Computed values

compound	symmetry	system	theory	remark	result
Ba1 La1 Te2	P4/mmm	-	DFT-LDA	-	average DOS within approximately ±0.4 eV of the Fermi level 0.639 states/eV per atom
Ba2Mg3In4Al	C222	-	DFT-LDA	-	average DOS within approximately ±0.4 eV of the Fermi level 0.467 states/eV per atom
Ag1 Au6 Sn8	R$\bar{3}$	arsenic at the tin position (As$_\text{Sn}$) (6-fold site), 1 out of 16	r2SCAN meta-GGA	-	lattice parameter a 8.084 Å; c-axis length 18.96 Å; average nearest-neighbor distance at the 6-coordinate dopant site 2.925 Å; relative change in volume per atom -0.777 %
(110)-oriented Ba1 Ca4 Zn1 surface	P4/mmm	10.8 Å thick	MGGAC	doubtful	average DOS within approximately ±0.2 eV of the Fermi level 1.037 states/eV per atom